Simulation summary

According to r2SCAN, NiIrSi$_{4}$ (Aea2, orthorhombic) has a formation energy per atom of -0.42 eV/atom.
At the HSE06 level, LuYAl2O6 (Pmn21, #31) shows a formation energy per atom of -3.45 eV/atom.
According to r2SCAN+rVV10, Sc$_{5}$Se$_{6}$S$_{2}$ (R$\bar{3}$m, rhombohedral) has a formation energy per atom of -1.86 eV/atom.
According to r2SCAN, CoMn$_{3}$MoN$_{5}$ (P6$_{3}$mc, hexagonal) has a formation energy per atom of -0.44 eV/atom.
According to r2SCAN+rVV10, Cs$_{4}$Sc$_{15}$S$_{18}$ (R$\bar{3}$, rhombohedral) (spin polarisation off) has a formation energy per atom of -2.01 eV/atom.
At the r2SCAN level, RbNbO3 (P42/m) shows a formation energy per atom of -2.64 eV/atom.
At the r2SCAN level, BaThW$_{4}$Si$_{4}$C$_{2}$ (P4/mmm, tetragonal) shows a formation energy per atom of -0.30 eV/atom.
According to r2SCAN, V$_{2}$W$_{4}$O$_{17}$ (C2/m, monoclinic) has a formation energy per atom of -2.34 eV/atom.
Measurements on Na3VO4 (phase not stated) find a formation enthalpy of -1757.9 kJ/mol (298 K). According to r2SCAN, sodium orthovanadate (Pmn2$_{1}$, orthorhombic) has a formation energy per atom of -2.36 eV/atom.
According to r2SCAN, α-NaFeO2-type SrHfN$_{2}$ has a formation energy per atom of -1.60 eV/atom.
According to r2SCAN, Yb$_{3}$MnCo$_{4}$Ni (Imma, orthorhombic) has a formation energy per atom of -0.09 eV/atom.
At the HSE06 level, CuGeAsS (R3m, rhombohedral) shows a formation energy per atom of -0.28 eV/atom.
At the r2SCAN level, CsCuAl2S4 (Ima2) shows a formation energy per atom of -1.21 eV/atom.
According to r2SCAN+rVV10, Ag$_{3}$AsSe$_{4}$ (Pmn2$_{1}$, orthorhombic) has a formation energy per atom of -0.08 eV/atom.
According to r2SCANh, Zn$_{8}$Al$_{8}$BiAs$_{7}$S$_{8}$ (Cm, monoclinic) has a formation energy per atom of -0.78 eV/atom.
According to r2SCAN, BaPtSi (P2$_{1}$3, cubic) has a formation energy per atom of -1.08 eV/atom.
In the lab, VS (phase not stated) shows a formation enthalpy of -0.976 eV/atom (298 K). According to r2SCAN, VS (P1) has a formation energy per atom of -1.06 eV/atom.
At the r2SCAN level, Li$_{2}$AgIn$_{4}$Rh$_{5}$F$_{30}$ (P$\bar{3}$, trigonal) shows a formation energy per atom of -2.26 eV/atom.
According to r2SCAN, LaPd6Ag (P4/mmm) has a formation energy per atom of -0.41 eV/atom.
At the PBEsol level, LiCaCu2Al2 (Cmmm) shows a formation energy per atom of -0.23 eV/atom.
According to HSE06, Zn$_{2}$ZrTiN$_{4}$ (Pc, monoclinic) has a formation energy per atom of -0.97 eV/atom.
At the r2SCAN level, Ni$_{3}$GaSi$_{5}$ (C2/c, monoclinic) shows a formation energy per atom of -0.38 eV/atom.
According to r2SCAN, RaLu$_{2}$Se$_{4}$ (Pnma, orthorhombic) has a formation energy per atom of -2.19 eV/atom.
At the r2SCAN level, V$_{5}$Mn$_{4}$FeCu$_{2}$ (Pmma, orthorhombic) shows a formation energy per atom of -0.13 eV/atom.